DFT-LDA predicts that Co3Ni5 (space group P4/mmm) (remark: doubtful) has a spin-orbit-induced magnetic anisotropy energy (positive for an easy axis) of 0.028 meV atom⁻¹ and a K_u of 0.454 MJ/m³.